DFT results

(100) Sc2AlN3 surface (Cmc2_1, No. 36), d_slab = 16.0 Å by PW91 -> ionization energy 2.73 eV